Calculated properties

r2SCAN+rVV10 gives individual Pd atom on a free-standing 1H-WSe2 membrane with a single-atom W vacancy (adsorbed state for incidence from below) a Bader charge on the Pd atom of 0.14 e, a Pd magnetic moment (Hirshfeld) of 0.00 μ_B, a net magnetic moment (spin) of 0 μ_B, a nearest-neighbor Pd–Se distance of 2.43 angstrom and a nearest-neighbor Pd–W distance of 2.88 angstrom.

r2SCAN+rVV10 gives one Pd atom on free-standing monolayer 1H-MoSe2 with O in place of one Se of the upper face (where it lands from below) a Bader charge on the Pd atom of 0.08 e, a Pd magnetic moment (Hirshfeld) of 0.00 μ_B, a net magnetic moment (spin) of 0 μ_B, a nearest-neighbor Pd–Se distance of 2.41 angstrom and a nearest-neighbor Pd–Mo distance of 2.90 angstrom.

rev-vdW-DF2 gives 1H-TaS2 monolayer, free-standing, with one top-side S point vacancy and one Pd atom (adatom arriving from the upper side, at its relaxed position) a Bader charge on the Pd atom of -0.45 e, a Pd magnetic moment (Hirshfeld) of 0.00 μ_B, a net magnetic moment (spin) of 0 μ_B and a nearest-neighbor Pd–Ta distance of 2.63 angstrom.

r2SCAN+rVV10 predicts that one Pd atom on free-standing graphene with a six-atom hole (one ring) whose 6 rim atoms each carry one F (where it lands) has a Bader charge on the Pd atom of 0.26 e, a Pd magnetic moment (Hirshfeld) of 0.00 μ_B, a net magnetic moment (spin) of 0 μ_B and a nearest-neighbor Pd–C distance of 2.04 angstrom.

r2SCAN+rVV10 gives one palladium atom on an unsupported hexagonal BN monolayer with a 21.8° tilt boundary of five- and seven-membered rings, with B-B bonds (adsorbed state for incidence from below) a Bader charge on the Pd atom of 0.13 e, a Pd magnetic moment (Hirshfeld) of 0.00 μ_B, a net magnetic moment (spin) of 0 μ_B and a nearest-neighbor Pd–B distance of 2.28 angstrom.

r2SCAN predicts that Pd migration by the interstitial mechanism in TiN (Fm-3m) has a QTAIM charge of Pd in the ground-state configuration of 0.06 e, a magnetic moment of the palladium atom in the minimum-energy configuration of 0.0 μ_B, a relaxation volume Ω_rel of the lowest-energy state of 26.1 Å³, a nearest palladium-nitrogen separation in the lowest-energy state of 2.07 angstrom and a nearest palladium-titanium separation in the lowest-energy state of 2.25 angstrom.

r2SCAN gives interstitial Pd diffusion in orthorhombic TiSi2 (Fddd) (c > b > a) a QTAIM charge of Pd in the ground-state configuration of -2.10 e, a magnetic moment of the palladium atom in the minimum-energy configuration of 0.0 μ_B, a relaxation volume Ω_rel of the lowest-energy state of 26.1 Å³, a nearest palladium-silicon separation in the lowest-energy state of 2.21 angstrom and a nearest palladium-titanium separation in the lowest-energy state of 2.64 angstrom.

r2SCAN gives vacancy-assisted Pd migration in tetragonal TiAl3 (I4/mmm) (on the Al sublattice, in a pair with one Al vacancy) a QTAIM charge of Pd in the ground-state configuration of -2.30 e, a magnetic moment of the palladium atom in the minimum-energy configuration of 0.02 μ_B, a relaxation volume Ω_rel of the lowest-energy state of -3.3 Å³, a nearest palladium-aluminum separation in the lowest-energy state of 2.64 angstrom and a nearest palladium-titanium separation in the lowest-energy state of 2.81 angstrom.

r2SCAN gives substitutional Pd on the Rh sublattice at an anti-phase boundary on (110) in cubic RhAl (Pm-3m) (1/2[1-11] translation, with the structure then moved off ideal parallel to the fault plane) a Bader charge on Pd at the site closest to the fault plane of -1.65 e, a dNN(Pd), site closest to fault plane of 2.567 angstrom, a Bader charge of Pd far from the fault of -1.70 e, a shortest bond length of Pd in the bulk-like region away from the fault of 2.609 angstrom and a defect relaxation volume away from the fault, in the bulk-like region of 2.0 Å³.

r2SCAN gives Pd on Ir's site at the antiphase boundary on (110) in IrAl (Pm-3m) (with a shift of 1/2[1-11], after sliding sideways from the ideal structure) a Bader charge on Pd at the site closest to the fault plane of -1.42 e, a dNN(Pd), site closest to fault plane of 2.56 angstrom, a Bader charge of Pd far from the fault of -1.47 e, a shortest bond length of Pd in the bulk-like region away from the fault of 2.596 angstrom and a defect relaxation volume away from the fault, in the bulk-like region of 1.6 Å³.

r2SCAN+rVV10 predicts that one Pd atom on suspended single-layer 1H-MoS2 with two adjacent S2 double vacancies, each an empty column (adsorbed state, relaxed) has a Bader charge on the Pd atom of -0.12 e, a Pd magnetic moment (Hirshfeld) of 0.00 μ_B, a net magnetic moment (spin) of 0 μ_B and a nearest-neighbor Pd–Mo distance of 2.61 angstrom.

r2SCAN+rVV10 predicts that isolated Pd atom on defective free-standing ML 1T-TiS2 (one V_S, upper S sublayer) (adsorbed state for incidence from below) has a Bader charge on the Pd atom of -0.05 e, a Pd magnetic moment (Hirshfeld) of 0.01 μ_B, a net magnetic moment (spin) of 1.98 μ_B, a nearest-neighbor Pd–S distance of 2.25 angstrom and a nearest-neighbor Pd–Ti distance of 2.72 angstrom.

r2SCAN (VASP) predicts that Pd on Sc's site at the coherent twin boundary on (111) in Al3Sc (Pm-3m) (a mirror twin) has a Bader charge on Pd at the site closest to the fault plane of -2.3 e, a minimum Pd–Al separation for the site nearest the fault plane of 2.434 angstrom, a Pd off-site displacement (site nearest the fault plane) of 0.71 angstrom, a Bader charge of Pd far from the fault of -2.2 e, a shortest Pd–Al bond length far from the fault of 2.530 angstrom and an off-site shift Δr(Pd) at a site remote from the fault of 0.60 angstrom.

r2SCAN predicts that Pd migration by the interstitial mechanism in NiSi (Pnma) (axes b < a < c) has a q_Bader(Pd) at the transition state of -0.85 e, a m_Pd at the TS of 0.0 μ_B, a V_rel (saddle point) of 20.6 Å³, a closest Pd-Si contact in the saddle-point configuration of 2.21 angstrom and a closest Pd-Ni contact in the saddle-point configuration of 2.38 angstrom.

r2SCAN predicts that substitutional Pd on the Al sublattice at an anti-phase boundary on (112) in cubic RuAl (Pm-3m) (1/2[11-1] translation, with the structure then moved off ideal parallel to the fault plane) has a Bader charge on Pd at the site closest to the fault plane of -1.03 e, a dNN(Pd), site closest to fault plane of 2.498 angstrom, a Bader charge of Pd far from the fault of -0.31 e, a shortest bond length of Pd in the bulk-like region away from the fault of 2.602 angstrom and a defect relaxation volume away from the fault, in the bulk-like region of 2.7 Å³.

r2SCAN on r2SCAN+rVV10 geometries predicts that a surface Pd atom (bonded to 9 Pd, and to Cl of the adsorbate; level with the adsorbate-free surface's top heavy atom; one of 3 alike) beside the adsorbed product of the step MoO2Cl2 → MoO2Cl* + Cl* on bare Pd(111) surface (adsorbed at an areal density of 0.95/nm²) (remark: the product may have lower forms) has a Pd Bader charge (ground state) of 0.09 e and a Bader atomic charge q(Pd) in the core-hole final state, hole charge counted of 0.26 e.

r2SCAN+rVV10 predicts that isolated Pd atom on defective free-standing ML 1T-PtS2 (one V_S, upper S sublayer) (adsorbed state for incidence from below) has a Bader charge on the Pd atom of 0.30 e, a Pd magnetic moment (Hirshfeld) of 0.00 μ_B, a net magnetic moment (spin) of 0 μ_B, a nearest-neighbor Pd–S distance of 2.19 angstrom and a nearest-neighbor Pd–Pt distance of 2.63 angstrom.

r2SCAN predicts that substitutional Pd (Pd_Ag) in cubic Ag (Fm-3m) (supercell with 108 lattice sites) has a Bader charge on Pd of -0.24 e, a shortest Pd-Ag interatomic distance of 2.88 angstrom, a Pd off-site displacement of 0.00 angstrom, a nearest-neighbour coordination of palladium of 12, a V_rel of -3.5 Å³ and an average principal value of the force-dipole tensor of -2.2 eV.

r2SCAN+rVV10 gives isolated Pd atom on defective free-standing ML 1T-ZrS2 (one V_S, upper S sublayer) (adsorbed state for incidence from below) a Bader charge on the Pd atom of -0.15 e, a Pd magnetic moment (Hirshfeld) of 0.00 μ_B, a net magnetic moment (spin) of 0 μ_B, a nearest-neighbor Pd–S distance of 2.32 angstrom and a nearest-neighbor Pd–Zr distance of 2.81 angstrom.